DFT results

At the MS2 level, BeZnGe2Bi4 [I-4, #82] (remark: doubtful: it includes the strain energy of another functional's geometry) shows a formation energy of 0.23 eV atom⁻¹.